NH on the bare ruthenium (0001) surface, non-dissociative adsorption, θ = 0.99 nm⁻² | RPBE | shortest bond from adsorbate N to surface Ru 2.02 Å